Simulation summary

r2SCAN meta-GGA gives an antimony atom occupying a germanium lattice site (Sb(Ge)) in MgGeP2 (space group #122) (1 in 8) a unit cell dimension a of 5.778 Å, a c of 10.77 Å, a ⟨d⟩ from the doped site to its 4 NNs of 2.588 Å and a relative change in volume per atom of 2.250 %.
DFT (PBEsol) predicts that the tantalum vanadium phosphide TaVP2 (space group #44) has a unit cell dimension a of 3.208 Å, a cell length b of 3.268 Å, a c of 10.92 Å, a theoretical density of 8.526 g/cm³, an average nearest-neighbour interatomic distance of 2.423 Å and a shortest nearest-neighbor distance of 2.383 Å.
DFT-LDA predicts that MgCdSn2O6 (space group Cm) has a theoretical E_g of 1.11 eV.
DFT (PBEsol) gives Se (110) (space group #55) (10.9 Å film) (remark: doubtful: differences from other cells or methods may come from unequal k-meshes, smearings or other settings) an E_surf of 0.12 J m⁻². Experimentally, Se (P3121) has a mean surface energy of 0.291 J/m² (sessile drop).